{"compound": "AuGaTeSe", "space_group": "Cc, no. 9", "method": "r2SCAN+rVV10", "crystal density [g/cm³]": 7.41, "ΔE vs. competing phases [meV per atom]": 83, "cohesion energy [eV/atom]": 3.32}
{"compound": "Fe3Ir", "space_group": "Fm-3m, no. 225", "method": "r2SCAN meta-GGA", "crystal density [g/cm³]": 11.77, "ΔE vs. competing phases [meV per atom]": 7, "cohesion energy [eV/atom]": 5.43, "Fermi-level density of states [per eV per atom]": 0.29}
{"compound": "Na2Zr(OH)6", "space_group": "R3, no. 146", "method": "r2SCAN+rVV10", "crystal density [g/cm³]": 2.85, "ΔE vs. competing phases [meV per atom]": 15, "cohesion energy [eV/atom]": 4.41}
{"compound": "Hg5Pb", "space_group": "Pmmn, no. 59", "method": "DFT (PBEsol)", "crystal density [g/cm³]": 13.67, "ΔE vs. competing phases [meV per atom]": 2, "Fermi-level density of states [per eV per atom]": 0.35}
{"compound": "Fe11Co5", "space_group": "Pm-3m", "method": "r2SCAN meta-GGA", "crystal density [g/cm³]": 8.27, "ΔE vs. competing phases [meV per atom]": 10, "cohesion energy [eV/atom]": 4.83, "Fermi-level density of states [per eV per atom]": 0.42}
{"compound": "TlCaPO4·6H2O", "space_group": "Pmn21, no. 31", "method": "r2SCAN+rVV10", "crystal density [g/cm³]": 2.97, "ΔE vs. competing phases [meV per atom]": 8, "cohesion energy [eV/atom]": 4.08}
{"compound": "Sc2(SO4)2(SeO4)", "space_group": "Pc, no. 7", "method": "r2SCAN+rVV10", "crystal density [g/cm³]": 3.01, "ΔE vs. competing phases [meV per atom]": -1, "cohesion energy [eV/atom]": 5.11}
{"compound": "Y3WO7", "space_group": "C2221, no. 20", "method": "r2SCAN meta-GGA", "crystal density [g/cm³]": 6.51, "ΔE vs. competing phases [meV per atom]": 52, "cohesion energy [eV/atom]": 7.05}
{"compound": "TaSbO5", "space_group": "C2/c", "method": "r2SCAN+rVV10", "crystal density [g/cm³]": 7.51, "ΔE vs. competing phases [meV per atom]": 19, "cohesion energy [eV/atom]": 5.94}
{"compound": "MgSeO3", "space_group": "R-3, no. 148", "method": "r2SCAN meta-GGA", "crystal density [g/cm³]": 3.90, "ΔE vs. competing phases [meV per atom]": 18, "cohesion energy [eV/atom]": 4.32}
{"compound": "wurtzite HgSe", "lab value": "HgSe (F-43m): cohesive energy 1.82 eV per atom (298 K); HgSe (tiemannite, F-43m): density 8.19 g/cm³", "method": "r2SCAN+rVV10", "crystal density [g/cm³]": 8.00, "ΔE vs. competing phases [meV per atom]": 29, "cohesion energy [eV/atom]": 1.95, "Fermi-level density of states [per eV per atom]": 0.01}
{"compound": "Mg3MnNi8", "space_group": "R3m, no. 160", "method": "r2SCAN meta-GGA", "crystal density [g/cm³]": 6.55, "ΔE vs. competing phases [meV per atom]": 24, "cohesion energy [eV/atom]": 3.96, "Fermi-level density of states [per eV per atom]": 0.74}
{"compound": "Cu2Nb8O21", "space_group": "C2/m", "method": "r2SCAN meta-GGA", "crystal density [g/cm³]": 5.87, "ΔE vs. competing phases [meV per atom]": 12, "cohesion energy [eV/atom]": 6.48}
{"compound": "Y2MgGe2", "space_group": "P4/mbm, no. 127", "method": "r2SCAN meta-GGA", "crystal density [g/cm³]": 5.15, "ΔE vs. competing phases [meV per atom]": -26, "cohesion energy [eV/atom]": 4.42, "Fermi-level density of states [per eV per atom]": 0.25}
{"compound": "La3Al2O7", "space_group": "I4/mmm, no. 139", "method": "r2SCAN meta-GGA", "crystal density [g/cm³]": 6.73, "ΔE vs. competing phases [meV per atom]": 63, "cohesion energy [eV/atom]": 6.72, "Fermi-level density of states [per eV per atom]": 0.19}
{"compound": "Zr10Al3Sb3", "space_group": "P-62m, no. 189", "method": "r2SCAN meta-GGA", "crystal density [g/cm³]": 6.50, "ΔE vs. competing phases [meV per atom]": 29, "cohesion energy [eV/atom]": 5.36, "Fermi-level density of states [per eV per atom]": 0.46}
{"compound": "coloradoite (HgTe)", "lab value": "density 8.1 g/cm³, cohesive energy 295 kJ/mol (heats of formation)", "method": "r2SCAN meta-GGA", "crystal density [g/cm³]": 7.69, "ΔE vs. competing phases [meV per atom]": -197, "cohesion energy [eV/atom]": 1.56, "Fermi-level density of states [per eV per atom]": 0.01}
{"compound": "MgHgCd2Se4", "space_group": "I-42m, no. 121", "method": "r2SCAN meta-GGA", "crystal density [g/cm³]": 5.61, "ΔE vs. competing phases [meV per atom]": 9, "cohesion energy [eV/atom]": 2.61}
{"compound": "SrCa(O2)2", "space_group": "P4/mmm, no. 123", "method": "r2SCAN+rVV10", "crystal density [g/cm³]": 4.15, "ΔE vs. competing phases [meV per atom]": 72, "cohesion energy [eV/atom]": 4.70}
{"compound": "As3Se2", "space_group": "R-3m, no. 166", "method": "r2SCAN+D4", "crystal density [g/cm³]": 5.60, "ΔE vs. competing phases [meV per atom]": 76, "Fermi-level density of states [per eV per atom]": 0.41}
{"compound": "PdAuPb4", "space_group": "P4/nbm", "method": "r2SCAN meta-GGA", "crystal density [g/cm³]": 12.50, "ΔE vs. competing phases [meV per atom]": 6, "cohesion energy [eV/atom]": 3.27, "Fermi-level density of states [per eV per atom]": 0.42}
{"compound": "Zr3Ni4Ge2As2", "space_group": "Immm, no. 71", "system": "no spin", "method": "r2SCAN meta-GGA", "crystal density [g/cm³]": 8.11, "cohesion energy [eV/atom]": 5.25, "Fermi-level density of states [per eV per atom]": 0.299}
{"compound": "SnGeS3", "space_group": "P21/c", "lab value": "density 3.879 g/cm³ (monoclinic, calculated from X-ray cell)", "method": "r2SCAN+rVV10", "crystal density [g/cm³]": 3.90, "ΔE vs. competing phases [meV per atom]": -5, "cohesion energy [eV/atom]": 3.80}
{"compound": "YCrB4", "space_group": "Pbam, no. 55", "lab value": "density 5.14 g/cm³ (YCrB4 type)", "method": "revTPSS", "crystal density [g/cm³]": 5.30, "Fermi-level density of states [per eV per atom]": 0.02}